formula & space group & case & functional & remark & formation energy from the elements [eV/atom] \\
\hline
ZrNbCoSi2 & I-4m2 & - & LDA & doubtful: it includes the strain energy of another functional's geometry & -0.49 \\
strontium lead tin oxide SrPbSnO4 & Cmcm, orthorhombic & - & LAK & doubtful: it includes the strain energy of another functional's geometry & -2.12 \\
VGa & Cmcm & - & GGA-PBEsol & - & -0.17 \\
TeSe2 & P2_1, monoclinic & - & PET-OMat-S (machine-learned potential) & doubtful: it includes the strain energy of another functional's geometry & 0.00 \\
Au4GeSb3 & Pm-3m, cubic & - & GGA-PBEsol & - & -0.01 \\
Na2SrMnP2O8 & P-3m1, trigonal & - & r²SCAN & - & -2.67 \\
AlGaNAs & Pmm2, orthorhombic & Pmm2-type order, 44% pairs of dissimilar atoms & MS0 & - & -0.39 \\
Rh-Cu-Ag compound Rh4Cu3Ag2 & Imm2, orthorhombic & - & mBEEF & doubtful: it includes the strain energy of another functional's geometry & 0.20 \\
Hg4SSeTe2 & P1, triclinic & - & PET-OMat-S+D3(BJ) (machine-learned potential) & - & -0.12 \\
Mg2HgMnTe4 & P3m1 & - & r²SCAN & not the ground state & -0.71 \\
TaPtSi & Cmcm & - & MS-B86bl & - & -0.57 \\
Ba3Ga2Ge2 & Immm & - & MACE-MPA-0 (machine-learned potential) & - & -0.57 \\
Sr2NCl & Fd-3m & - & OFR2 & doubtful: it includes the strain energy of another functional's geometry & -1.57 \\
Ag-In-Sn compound AgInSn & F-43m, cubic & - & RPA@r2SCAN & - & 0.04 \\
Pb3GeHg2Te6 & Cmmm & - & MACE-MPA-0 (machine-learned potential) & - & -0.21 \\
KAlSeTe & P222_1, orthorhombic & - & PET-OMat-S (machine-learned potential) & - & -0.94 \\
Pt-Cu compound PtCu & Pmmn, orthorhombic & - & PET-OMat-S (machine-learned potential) & - & -0.11 \\
zirconium selenide ZrSe & P-62m, hexagonal & - & r²SCAN & - & -1.20 \\
HgMg3S3Te & P3m1 & - & MACE-MPA-0 (machine-learned potential) & - & -0.94 \\
chromium aluminium carbide MAX phase & - & - & optB86b-vdW & doubtful: it includes the strain energy of another functional's geometry & -0.22 \\
Pb5S2SeTe2 & I4mm, tetragonal & - & GGA-PBEsol & - & -0.42 \\
BaRh2P2 & I4/mmm & - & r²SCAN & - & -1.10 \\
tungsten titanium nitride W5TiN6 & P3m1, trigonal & - & rVV10 & doubtful: it includes the strain energy of another functional's geometry & -0.32 \\
Ge5C & Fmmm, orthorhombic & - & PET-OMAD-S (machine-learned potential) & - & 0.55 \\